First-principles data

Within r2SCAN with spin–orbit coupling, scheelite-type silver pertechnetate is found to have a undoped Seebeck coefficient (a, 900 K) of -586 μV/K and a undoped Seebeck coefficient (c, 900 K) of -868 μV/K.

Holes in La2YScO6 [P21/c] was studied in HSE06 with spin–orbit coupling, where its Seebeck coefficient at 600 K (doping 1e+18 per cm³) equals 807 μV/K, its Seebeck coefficient at 600 K (doping 1e+19 per cm³) equals 609 μV/K, its Seebeck coefficient at 600 K (doping 1e+20 per cm³) equals 411 μV/K and its Seebeck coefficient at 600 K (doping 1e+21 per cm³) equals 217 μV/K.

Within r2SCAN+rVV10, LiAgGa2Te4 [I-4] is found to have a vibrational free energy (50 K) of 25 meV/atom, a vibrational free energy (100 K) of 18 meV/atom, a vibrational free energy (200 K) of -8 meV/atom, a vibrational free energy (298 K) of -45 meV/atom, a vibrational free energy (600 K) of -202 meV/atom and a vibrational free energy (1000 K) of -470 meV/atom.

monoclinic TiBa2Se4 [No. 11] was studied in r2SCAN+rVV10 and r2SCAN, where its electron Frohlich coupling equals 3.64, its electron polaron binding equals 63 meV, its electron polaron mass equals 4.2 m_e, its hole Frohlich coupling equals 3.18, its hole polaron binding equals 56 meV and its mean longitudinal polar phonon equals 16 meV.